* Sn-for-In substitution in the near-interface region of an a-Al2O3/bixbyite In2O3(001) stack, site in bixbyite In2O3, depth 6.6 Å, origin at interface 1: TASK (remark: one site in one model; shallow levels aren't counted) q (stable for all E_F in the bixbyite In2O3 gap) 1 e